Calculated properties

[HISS] interstitial H atom in the vicinity of the a-La2O3/a-SiO2 interface, 5.5 Å into the amorphous La2O3 from interface 1, bonded to 1 La + 1 O at charge +2, bonded to 4 La at charge -1, Fermi level at the VBM of amorphous La2O3, against H2 molecules (remark: one site in one model; the H stays a proton, with its electrons on the stack's own atoms; not checked against measurements): formation energy (charge 0) = 1.10 eV